DFT results

Ag2TeSe2S (Cc); r²SCAN+rVV10; F$_{vib}$(50 K) 20 meV atom⁻¹; F$_{vib}$(100 K) 12 meV atom⁻¹; F$_{vib}$(200 K) -17 meV atom⁻¹; F$_{vib}$(298 K) -59 meV atom⁻¹; F$_{vib}$(600 K) -229 meV atom⁻¹; F$_{vib}$(1000 K) -514 meV atom⁻¹